Computed values

* 4H-SiC, iron replacing silicon (FeSi), 4H polytype, charge +2, spin 1, on the hexagonal site of Si, about C3v symmetry, nucleus: Si with 4 C at 1.87 to 1.92 Å, 3.11 Å from the atom with the most spin, mean of 9 alike: DD-PBE0 on HSE06 geometries (remark: may be spin-contaminated; the isotropic part lacks core polarization) ²⁹Si isotropic hyperfine coupling constant -11.6 MHz, A_dip(²⁹Si) (A∥ = A_iso + 2A_dip) -1.35 MHz
* Si, oxygen-vacancy pair (O(i)–Vac(Si)), charge -1, spin 1/2, about C2v symmetry, nucleus: Si with 4 Si at 2.35 to 2.36 Å, 3.94 Å from the atom with the most spin, mean of 4 alike: r2SCAN on HSE06 geometries (remark: the isotropic part lacks core polarization) ²⁹Si isotropic hyperfine coupling constant -16.7 MHz, A_dip(²⁹Si) (A∥ = A_iso + 2A_dip) -2.10 MHz
* β-Si3N4, gold replacing silicon (AuSi), charge -2, spin 1/2, about C1 symmetry, nucleus: Si with 4 N at 1.66 to 1.75 Å, 3.17 Å from the atom with the most spin: HSE06 (remark: the isotropic part lacks core polarization) ²⁹Si isotropic hyperfine coupling constant 12.5 MHz, A_dip(²⁹Si) (A∥ = A_iso + 2A_dip) -1.19 MHz
* alpha-quartz SiO2 in P3221, B on Si's site, charge +1, spin 1, about C2 symmetry, nucleus: Si with 4 O at 1.60 to 1.63 Å, 3.87 Å from the atom with the most spin, mean of 2 alike: r2SCAN on HSE06 geometries (remark: a lower, rearranged state exists; HSE06, which gave the structure, may spread the hole too far; the isotropic part lacks core polarization) ²⁹Si isotropic hyperfine coupling constant 1.86 MHz, A_dip(²⁹Si) (A∥ = A_iso + 2A_dip) -0.14 MHz
* zinc-blende SiGe in F-43m, vacancy of Ge next to interstitial F, an ordered alloy, charge -2, spin 1/2, about Cs symmetry, nucleus: Si with 4 Ge at 2.39 to 2.41 Å, 2.39 Å from the atom with the most spin, mean of 2 alike: PBEsol on HSE06 geometries (remark: the isotropic part lacks core polarization) ²⁹Si isotropic hyperfine coupling constant -7.85 MHz, A_dip(²⁹Si) (A∥ = A_iso + 2A_dip) -2.03 MHz